Task: estimate the PBE0 result for trirutile cobalt antimonate.
Answer: formation energy -1.49 eV per atom

Task: estimate the LDA result for BiMg2VO6 (#62).
Answer: formation energy -2.56 eV per atom

Task: estimate the HSE06+D3 result for rocksalt yttrium antimonide (#225).
Answer: formation energy -1.44 eV per atom
Experiment gives YSb (Fm-3m) a formation enthalpy of -53 kcal/mol, or -1.15 eV/atom (NaCl type).

Task: estimate the LDA result for cubic Laves phase HoIr2.
Answer: formation energy -0.83 eV per atom